Calculated properties

We ran HSE on As on Si's site next to S on O's site in α-quartz SiO2 in P3221 (charge 0, spin 1/2, about C1 symmetry, nucleus: S with 1 Si at 2.07 Å and 1 As at 2.34 Å, part of the defect and with the most spin) (remark: the isotropic part lacks core polarization) and found that its A_iso(³³S) is 17.3 MHz and its ³³S axial hyperfine coupling constant b (where A∥ = a + 2b) is 49.2 MHz. When S on Si's site next to interstitial Ni in diamond cubic Si in Fd-3m (charge +1, spin 1/2, about C1 symmetry, nucleus: S with 1 Ni at 2.22 Å and 3 Si at 2.29 to 2.49 Å, part of the defect, 2.22 Å from the atom with the most spin) is calculated with DD-PBE0 on HSE06 geometries (remark: the isotropic part lacks core polarization), the A_iso(³³S) is 178 MHz and the ³³S axial hyperfine coupling constant b (where A∥ = a + 2b) is 3.07 MHz. When the nitrogen-sulfur pair (N_C–S_C) in 4H-SiC in P63mc (4H polytype, charge 0, spin 1/2, on the hexagonal site of C and the quasi-cubic site of C, about Cs symmetry, nucleus: S with 4 Si at 2.15 to 2.46 Å, part of the defect, 2.33 Å from the atom with the most spin) is calculated with r2SCAN on HSE06 geometries (remark: probably depends on the cell's size; the isotropic part lacks core polarization), the A_iso(³³S) is 33.1 MHz and the ³³S axial hyperfine coupling constant b (where A∥ = a + 2b) is 1.63 MHz.